Computed values

* PdCd₆ intermetallic [Cmcm], (101) face: r2SCAN meta-GGA E_surf 0.78 J m⁻²
* silver beryllium aluminum telluride AgBe₂AlTe₄ [I4̄2m]: AMSET without the carriers' screening of phonons (r2SCAN's bands fitted to HSE06's, with spin-orbit coupling) AMSET-calculated electron mobility μe at 900 K 34 cm² V⁻¹ s⁻¹, maximum n-type power factor at 900 K (AMSET) 37.2 μW/(cm K²), Seebeck coefficient calculated with AMSET at 900 K and an electron concentration of 10¹⁹ cm⁻³ -430 uV/K, ZT at optimal n-type doping (T = 900 K, assumed κL) 1.16, μe (AMSET, 900 K, second-best axis) 30 cm² V⁻¹ s⁻¹, inverse electron lifetime due to polar phonons in the impurity-free crystal at 900 K 88.4 per ps